Computed values

Ti2AlN in P63/mmc by r2SCAN -> absorption cross section per unit volume of a small sphere in water from 400 to 700 nm 13 μm²/μm³, absorption cross section per unit volume of a small sphere in water from 700 to 1350 nm 6.0 μm²/μm³